compound & symmetry & system & method & result & observed \\
\hline
CuTe4V2 & C2/m, No. 12 & - & r²SCAN+rVV10 & energy of formation -0.41 eV/atom & - \\
Fe4Co8Ga3Si & Pm-3m & - & r2SCAN meta-GGA & net moment 1.32 μB/atom & - \\
Ho3CuSnS7 & P63 & - & HSE06 hybrid DFT & density 5.94 g/cm³; energy above competing phases 24 meV/atom & density 6.01 g/cm³ (hexagonal, X-ray density) \\
Se2TeZn3 & Cc, No. 9 & - & r²SCAN+rVV10 & volume 24.2 Å³/atom & - \\
Nb3Ni2Si & Fd-3m & - & r2SCAN meta-GGA & energy of formation -0.42 eV/atom & - \\
Pu2Al3Ge3 & Pmmm & - & r²SCAN+rVV10 & net moment 0.00 μB/atom & - \\
BeLiP & F-43m, No. 216 & - & HSE06 hybrid DFT & computed least direct gap 3.56 eV; density 2.04 g/cm³; energy above competing phases 86 meV/atom & BeLiP (anti-PbFCl type, P4/nmm): density 1.98 g/cm³ \\
Ag2HgSnTe2S2 & C2 & (100) surface & band alignment in G0W0 (on r²SCAN's bands) & ionisation energy by G0W0 5.54 eV; electron affinity by G0W0 at the most stable face 5.04 eV & - \\
orthorhombic FeO3Y & Pnma, No. 62 & - & r2SCAN meta-GGA & energy of a vacancy of O in a face 3.31 eV & - \\
Ge4Pd2Th3 & C2/m, No. 12 & neutral thorium vacancy (VTh) & r2SCAN meta-GGA & change of the net moment by a vacancy 0.00 μB & - \\
Ca2CoGe2O7 & P-421m, No. 113 & - & HSE06 hybrid DFT & net moment 0.00 μB/atom & - \\
natisite-type Li2O5SiV & - & neutral silicon vacancy (Vac_{Si}) & r²SCAN+U & change of the net moment by a vacancy 0.00 μB & - \\